Within PET-OMat-S (machine-learned potential), Al1 As4 Ga1 In2 (Pmm2, No. 25) (+1.5% biaxial strain in the (100) plane, other dimensions held) is found to have an E(ε) − E(0) of 4.774 meV atom⁻¹ and a mean in-plane normal stress in the tension-positive convention of 1.864 GPa.